- amorphous In-Ga oxide (In:Ga = 3:1), In atom (neighbours O at 2.09, 2.13, 2.17, 2.17 and 2.22 Å; nearest metal In at 3.23 Å; 2.77 Å from the defect) at an O vacancy (charge +2; the missing O was bonded to 3 In; nearest metals In at 2.3 Å, In at 2.4 Å, In at 2.5 Å, In at 2.8 Å and Ga at 3.7 Å): LAK ΔSCF on r2SCAN geometries (remark: not checked against measurements; a learned potential made the glass; without the cell's charged background, about 0.2 eV higher per unit of positive charge) In 3d core-level shift (CLS) from the mean In binding energy in the pristine film 0.43 eV
- low-density amorphous InGaZnO₄ (5.53 g/cm³), In atom (neighbours O at 2.04, 2.06, 2.15, 2.20, 2.53 and 2.59 Å; nearest metal Zn at 2.98 Å), quenched structure 4, no defects: HSE06 ΔSCF on r2SCAN geometries (remark: not checked against measurements; a learned potential made the glass) In 3d core-level shift (CLS) from the mean In binding energy in the pristine film 0.11 eV
- amorphous In₂O₃ (a-In₂O₃), metal atom (of those within 4 Å) whose 1s level changes most at interstitial H (charge +1): LAK ΔSCF on r2SCAN geometries (remark: not checked against measurements; a learned potential made the glass; without the cell's charged background, about 0.2 eV higher per unit of positive charge; some sites aren't minima in HSE06; some sites include a lasting rearrangement of the glass) mean In 3d core-level binding-energy shift over 16 In sites (relative to the In mean in the defect-free film) 0.27 eV, min. ΔBE(In 3d) (16 In sites, vs. mean In BE of the defect-free film) -0.15 eV, ΔBE(In 3d) relative to the In mean in the defect-free film (max of 16 In sites) 0.86 eV, In 3d XPS binding-energy shift from the element's average in the defect-free film (mean over the 8 sites 5-fold coordinated by O) 0.30 eV, In 3d XPS binding-energy shift from the element's average in the defect-free film (mean over the 7 sites 6-fold coordinated by O) 0.15 eV
- amorphous In-Ga-Zn-O (In:Ga:Zn = 1:3:2), In atom (with a share of the trapped electrons; neighbours O at 2.07, 2.18, 2.26 and 2.29 Å; nearest metal Ga at 2.70 Å; 1.71 Å from the defect) at an O vacancy (charge 0; the missing O was bonded to 2 In and 1 Ga; nearest metals Ga at 1.6 Å, In at 1.7 Å, In at 2.2 Å, Zn at 2.7 Å and Ga at 2.7 Å): LAK ΔSCF on r2SCAN geometries (remark: not checked against measurements; a learned potential made the glass) In 3d core-level shift (CLS) from the mean In binding energy in the pristine film 0.10 eV
- amorphous In-Ga-Zn-O (In:Ga:Zn = 10:1:1), In atom (neighbours O at 2.08, 2.13, 2.13 and 2.27 Å; H at 1.84 Å; nearest metal In at 3.31 Å; 1.84 Å from the defect) at an O vacancy holding one H (charge +1; as H on metal; the missing O was bonded to 4 In; nearest metals In at 2.1 Å, In at 2.2 Å, In at 2.3 Å, In at 2.6 Å and In at 3.5 Å): LAK ΔSCF on r2SCAN geometries (remark: not checked against measurements; a learned potential made the glass; without the cell's charged background, about 0.2 eV higher per unit of positive charge) In 3d core-level shift (CLS) from the mean In binding energy in the pristine film 0.31 eV
- amorphous In-Ga-Zn-O (In:Ga:Zn = 3:1:2), In atom (neighbours O at 2.13, 2.17, 2.17, 2.17, 2.22 and 2.27 Å; nearest metal Zn at 2.91 Å), quenched structure 2, no defects: r2SCAN ΔSCF (remark: not checked against measurements; a learned potential made the glass) In 3d core-level shift (CLS) from the mean In binding energy in the pristine film -0.23 eV
- non-crystalline In-Zn oxide of metal composition In:Zn = 5:1, In atom (with a share of the trapped electrons; neighbours O at 2.16, 2.18, 2.26, 2.33 and 2.62 Å; nearest metal In at 2.76 Å; 2.53 Å from the defect) at interstitial H (charge -1; as a hydroxyl; nearest metals In at 2.5 Å, In at 2.6 Å, In at 2.6 Å, In at 2.7 Å and In at 3.0 Å): r2SCAN ΔSCF (remark: not checked against measurements; a learned potential made the glass; it may ionize in a larger cell; metals trap two of the electrons, and in HSE06 such forms are almost never as stable as charge +1; includes a lasting rearrangement of the glass; without the cell's charged background, about 0.2 eV higher per unit of positive charge) In 3d core-level shift (CLS) from the mean In binding energy in the pristine film -0.37 eV
- diamond cubic Si, nearest-neighbor N_{Si}–In_{Si} pair, charge 0, atom: In with 1 N at 2.51 Å and 3 Si at 2.55 Å, part of the defect: r2SCAN ΔSCF (remark: such values missed their lab check, which had only other elements; one k-point can split like atoms by about 0.3 eV) In 3d core-level binding energy shift relative to substitutional In on the Si site in charge state -1 1.11 eV, initial-state component of the In 3d XPS chemical shift, referenced to indium substituting for silicon in the -1 charge state 0.91 eV, final-state contribution to the In 3d core-level shift relative to In on the Si site in charge state -1 0.20 eV
- amorphous In-Ga-Zn oxide (In:Ga:Zn = 2:1:1), In atom (neighbours O at 2.05, 2.15, 2.20 and 2.20 Å; H at 1.80 Å; nearest metal In at 3.28 Å; 1.8 Å from the defect) at interstitial H (charge -1; as H on metal; nearest metals In at 1.8 Å, Ga at 2.4 Å, In at 2.6 Å, In at 3.2 Å and Zn at 3.4 Å): r2SCAN ΔSCF (remark: not checked against measurements; a learned potential made the glass; usually not the lowest form at this charge; includes a lasting rearrangement of the glass; without the cell's charged background, about 0.2 eV higher per unit of positive charge) In 3d core-level shift (CLS) from the mean In binding energy in the pristine film -0.32 eV
- non-crystalline In-Zn oxide of metal composition In:Zn = 1:3, In atom (neighbours O at 2.16, 2.18, 2.18, 2.20, 2.23 and 2.34 Å; nearest metal Zn at 3.03 Å), quenched structure 4, no defects: r2SCAN ΔSCF (remark: not checked against measurements; a learned potential made the glass) In 3d core-level shift (CLS) from the mean In binding energy in the pristine film -0.04 eV
- amorphous In-Ga-Zn-O (In:Ga:Zn = 4:1:1), In atom (neighbours O at 2.06, 2.07, 2.10, 2.18, 2.29 and 2.54 Å; nearest metal Zn at 3.07 Å), quenched structure 1, no defects: HSE06 ΔSCF on r2SCAN geometries (remark: not checked against measurements; a learned potential made the glass) In 3d core-level shift (CLS) from the mean In binding energy in the pristine film -0.08 eV
- amorphous In-Ga-Zn-O (In:Ga:Zn = 4:2:3), In atom (with a share of the trapped electrons; neighbours O at 2.13, 2.15, 2.16 and 2.37 Å; nearest metal Zn at 2.78 Å; 2.76 Å from the defect) at an O vacancy holding one H (charge -1; as H on metal; the missing O was bonded to 2 In and 2 Zn; nearest metals In at 2.1 Å, Zn at 2.2 Å, Zn at 2.3 Å, In at 2.4 Å and In at 2.8 Å): LAK ΔSCF on r2SCAN geometries (remark: not checked against measurements; a learned potential made the glass; it may ionize in a larger cell; metals trap two of the electrons, and in HSE06 such forms are almost never as stable as charge +1; without the cell's charged background, about 0.2 eV higher per unit of positive charge) In 3d core-level shift (CLS) from the mean In binding energy in the pristine film -1.05 eV
- amorphous In-Ga-Zn-O (In:Ga:Zn = 1:1:4), metal with a share of the trapped electrons at an O vacancy holding one H (charge -1; with two electrons trapped on metals): HSE06 ΔSCF on r2SCAN geometries (remark: not checked against measurements; a learned potential made the glass; without the cell's charged background, about 0.2 eV higher per unit of positive charge; most sites may ionize in a larger cell; some sites include a lasting rearrangement of the glass; most sites are probably less stable than at charge +1) mean In 3d core-level binding-energy shift over 8 In sites (relative to the In mean in the defect-free film) -0.55 eV, min. ΔBE(In 3d) (8 In sites, vs. mean In BE of the defect-free film) -1.16 eV, ΔBE(In 3d) relative to the In mean in the defect-free film (max of 8 In sites) -0.02 eV, mean Zn 2p core-level binding-energy shift over 10 Zn sites (relative to the Zn mean in the defect-free film) -0.07 eV, min. ΔBE(Zn 2p) (10 Zn sites, vs. mean Zn BE of the defect-free film) -0.42 eV, ΔBE(Zn 2p) relative to the Zn mean in the defect-free film (max of 10 Zn sites) 0.33 eV
- non-crystalline In-Zn oxide of metal composition In:Zn = 1:2, In atom (neighbours O at 2.06, 2.11, 2.14, 2.17 and 2.20 Å; nearest metal Zn at 2.99 Å; 2.36 Å from the defect) at an O vacancy (charge +2; the missing O was bonded to 3 In and 2 Zn; nearest metals Zn at 2.2 Å, In at 2.4 Å, In at 2.4 Å, Zn at 2.4 Å and In at 2.6 Å): LAK ΔSCF on r2SCAN geometries (remark: not checked against measurements; a learned potential made the glass; without the cell's charged background, about 0.2 eV higher per unit of positive charge) In 3d core-level shift (CLS) from the mean In binding energy in the pristine film 0.23 eV
- amorphous In-Ga-Zn-O (In:Ga:Zn = 2:1:2), In atom (with a share of the trapped electrons; neighbours O at 2.16, 2.18, 2.32 and 2.36 Å; nearest metal In at 2.90 Å; 5.51 Å from the defect) at interstitial H (charge -1; as a hydroxyl; nearest metals In at 2.6 Å, In at 2.6 Å, Zn at 2.7 Å, Zn at 2.8 Å and Zn at 3.0 Å): r2SCAN ΔSCF (remark: not checked against measurements; a learned potential made the glass; it may ionize in a larger cell; metals trap two of the electrons, and in HSE06 such forms are almost never as stable as charge +1; includes a lasting rearrangement of the glass; without the cell's charged background, about 0.2 eV higher per unit of positive charge) In 3d core-level shift (CLS) from the mean In binding energy in the pristine film -0.33 eV
- amorphous HfO2 on amorphous InGaZnO4, In atom (bonded to 5 O at 2.06 to 2.28 Å; 4.1 Å from the defect's centre; 2.5 Å into the amorphous InGaZnO4 from the interface) at an O vacancy with added H (charge +3; 0.2 Å into the amorphous InGaZnO4 from the interface) in a stack: r2SCAN ΔSCF on HSE06 geometries (remark: atoms' shifts narrowly missed their lab check; one small model of the interface; includes a wider rearrangement of the stack; atoms move off their sites; the passivant doesn't stay bonded at the defect) core-level shift (CLS) of In 3d from its mean binding energy inside the pristine (defect-free) amorphous InGaZnO₄ 0.49 eV
- non-crystalline Al₂O₃ layer over a non-crystalline In₃GaZn₂O₈ underlayer, In atom (bonded to 5 O at 2.05 to 2.18 Å; 2.5 Å from the defect's centre; 5.0 Å into the amorphous In3GaZn2O8 from the interface) at an O vacancy with added F (charge +1; 2.6 Å into the amorphous In3GaZn2O8 from the interface) in a stack: r2SCAN ΔSCF on HSE06 geometries (remark: atoms' shifts narrowly missed their lab check; one small model of the interface) core-level shift (CLS) of In 3d from its mean binding energy inside the pristine (defect-free) amorphous In₃GaZn₂O₈ 0.33 eV
- amorphous In-Ga-Zn-O (In:Ga:Zn = 3:1:1), metal with a share of the trapped electrons at an O vacancy (charge 0): r2SCAN ΔSCF (remark: not checked against measurements; a learned potential made the glass; some sites may ionize in a larger cell; some sites include a lasting rearrangement of the glass) mean In 3d core-level binding-energy shift over 20 In sites (relative to the In mean in the defect-free film) -0.28 eV, min. ΔBE(In 3d) (20 In sites, vs. mean In BE of the defect-free film) -0.79 eV, ΔBE(In 3d) relative to the In mean in the defect-free film (max of 20 In sites) 0.07 eV, In 3d binding energy shift scatter (1σ, 20 sites where the selected atom is In) 0.24 eV, In 3d XPS binding-energy shift from the element's average in the defect-free film (mean over the 15 sites 4-fold coordinated by O) -0.27 eV, In 3d XPS binding-energy shift from the element's average in the defect-free film (mean over the 3 sites 5-fold coordinated by O) -0.47 eV
- amorphous In-Ga-Zn-O (In:Ga:Zn = 5:1:3), In atom (neighbours O at 2.17, 2.19, 2.23, 2.25 and 2.35 Å; H at 1.82 Å; nearest metal Zn at 3.08 Å; 1.82 Å from the defect) at an O vacancy holding two H (charge 0; as two H on metals; the missing O was bonded to 2 In and 1 Zn; nearest metals In at 2.1 Å, In at 2.1 Å, Zn at 2.2 Å, In at 3.2 Å and Zn at 3.2 Å): r2SCAN ΔSCF (remark: not checked against measurements; a learned potential made the glass) In 3d core-level shift (CLS) from the mean In binding energy in the pristine film 0.06 eV
- amorphous In-Zn oxide (In:Zn = 1:1), In atom (neighbours O at 2.06, 2.10, 2.11, 2.14 and 2.17 Å; nearest metal Zn at 3.03 Å; 2.34 Å from the defect) at an O vacancy (charge +2; the missing O was bonded to 4 In; nearest metals In at 2.3 Å, In at 2.3 Å, In at 2.3 Å, In at 2.5 Å and In at 3.3 Å): LAK ΔSCF on r2SCAN geometries (remark: not checked against measurements; a learned potential made the glass; the structure isn't a minimum in HSE06; includes a lasting rearrangement of the glass; without the cell's charged background, about 0.2 eV higher per unit of positive charge) In 3d core-level shift (CLS) from the mean In binding energy in the pristine film -0.26 eV
- amorphous In-Ga-Zn-O (In:Ga:Zn = 2:3:1), In atom (neighbours O at 2.06, 2.10, 2.14, 2.33 and 2.54 Å; nearest metal Ga at 3.12 Å; 3.83 Å from the defect) at an O vacancy (charge +2; the missing O was bonded to 2 In, 1 Ga and 1 Zn; nearest metals Ga at 1.7 Å, Zn at 2.1 Å, In at 2.4 Å, In at 2.5 Å and In at 3.5 Å): HSE06 ΔSCF on r2SCAN geometries (remark: not checked against measurements; a learned potential made the glass; includes a lasting rearrangement of the glass; without the cell's charged background, about 0.2 eV higher per unit of positive charge) In 3d core-level shift (CLS) from the mean In binding energy in the pristine film 0.97 eV
- amorphous In-Ga-Zn-O (In:Ga:Zn = 1:1:2), In atom (with a share of the trapped electrons; neighbours O at 2.14, 2.15 and 2.26 Å; nearest metal Zn at 2.53 Å; 2.33 Å from the defect) at an O vacancy holding one H (charge -1; as H on metal; the missing O was bonded to 1 In, 1 Ga and 2 Zn; nearest metals Zn at 2.1 Å, In at 2.3 Å, Zn at 2.3 Å, Ga at 2.5 Å and Ga at 3.4 Å): r2SCAN ΔSCF (remark: not checked against measurements; a learned potential made the glass; metals trap two of the electrons, and in HSE06 such forms are almost never as stable as charge +1; includes a lasting rearrangement of the glass; without the cell's charged background, about 0.2 eV higher per unit of positive charge) In 3d core-level shift (CLS) from the mean In binding energy in the pristine film -0.15 eV
- non-crystalline In-Ga oxide of metal composition In:Ga = 1:1, In atom (with a share of the trapped electrons; neighbours O at 2.10, 2.20, 2.23 and 2.45 Å; nearest metal In at 2.93 Å; 1.74 Å from the defect) at an O vacancy holding one H (charge -1; as H on metal; the missing O was bonded to 3 In; nearest metals In at 1.7 Å, In at 1.9 Å, In at 2.4 Å, Ga at 3.4 Å and In at 3.4 Å): r2SCAN ΔSCF (remark: not checked against measurements; a learned potential made the glass; metals trap two of the electrons, and in HSE06 such forms are almost never as stable as charge +1; without the cell's charged background, about 0.2 eV higher per unit of positive charge) In 3d core-level shift (CLS) from the mean In binding energy in the pristine film -0.24 eV